DFT results

TiKS2 (#166), +1.5% biaxial strain in the (11-20) plane
functional: PBE
density of electronic states g(E) within roughly 0.2 eV on either side of the Fermi level: 0.442 states/eV per atom
Fermi-surface average of vF: 1.865 10⁵ m/s
spin polarization P close to the Fermi level: 65.92 %
largest local magnetic moment (spin contribution): 0.784 μ_B
strain energy per atom: 3.135 meV per atom
average in-plane stress (tensile positive): 1.698 GPa

cubic TaSrO3
functional: PBE
remark: doubtful
density of electronic states g(E) within roughly 0.2 eV on either side of the Fermi level: 0.237 states/eV per atom

NbHfBa2O6 (#123), +2.25% shear strain between [001] and [110]
functional: AM05
density of electronic states g(E) within roughly 0.2 eV on either side of the Fermi level: 0.213 states/eV per atom

niobium(IV) telluride, 2D form
functional: WC
density of electronic states g(E) within roughly 0.2 eV on either side of the Fermi level: 0.720 states/eV per atom

CdSbSnI (#59)
functional: r2SCAN
density of electronic states g(E) within roughly 0.2 eV on either side of the Fermi level: 0.335 states/eV per atom

GaAuSeTe (#160), +1% biaxial strain in the (0001) plane
functional: vdW-DF-cx
density of electronic states g(E) within roughly 0.2 eV on either side of the Fermi level: 0.188 states/eV per atom
Fermi-surface average of vF: 3.737 10⁵ m/s

CuIn (P4/mmm), on the lattice of AgIn
functional: PW91
density of electronic states g(E) within roughly 0.2 eV on either side of the Fermi level: 0.404 states/eV per atom
Fermi-surface average of vF: 11.09 10⁵ m/s

MoSiC2 (P63mc)
functional: r2SCAN
density of electronic states g(E) within roughly 0.2 eV on either side of the Fermi level: 0.314 states/eV per atom

CaMn2P2 (P-3m1)
functional: PBEsol
density of electronic states g(E) within roughly 0.2 eV on either side of the Fermi level: 0.664 states/eV per atom
spin polarization P close to the Fermi level: 13.76 %
largest local magnetic moment (spin contribution): 1.726 μ_B

NiAs-type CuSn (#194), at 9 GPa
functional: PBE
density of electronic states g(E) within roughly 0.2 eV on either side of the Fermi level: 0.316 states/eV per atom
Fermi-surface average of vF: 11.63 10⁵ m/s

PtNbTi2 (#225)
functional: PBEsol
density of electronic states g(E) within roughly 0.2 eV on either side of the Fermi level: 0.975 states/eV per atom
Fermi-surface average of vF: 2.821 10⁵ m/s
isotropic shear modulus μ (Hill approximation): 75.07 GPa
VRH-averaged elastic modulus E: 198.7 GPa
c11: 310.5 GPa
c12: 126.3 GPa

TaZrSi2 (#123)
functional: LDA
density of electronic states g(E) within roughly 0.2 eV on either side of the Fermi level: 0.536 states/eV per atom
Fermi-surface average of vF: 4.411 10⁵ m/s

Co2PtZrSi4 (#6), at 8 GPa
functional: PBEsol
density of electronic states g(E) within roughly 0.2 eV on either side of the Fermi level: 0.420 states/eV per atom

MnHgTe2 (#164)
functional: r2SCAN
density of electronic states g(E) within roughly 0.2 eV on either side of the Fermi level: 0.342 states/eV per atom
Fermi-surface average of vF: 4.458 10⁵ m/s
spin polarization P close to the Fermi level: 67.83 %
largest local magnetic moment (spin contribution): 3.545 μ_B

In2BSb3 (#44)
functional: PBE+D3
density of electronic states g(E) within roughly 0.2 eV on either side of the Fermi level: 0.079 states/eV per atom

PtAgCu4 (Pm)
functional: LDA
density of electronic states g(E) within roughly 0.2 eV on either side of the Fermi level: 0.291 states/eV per atom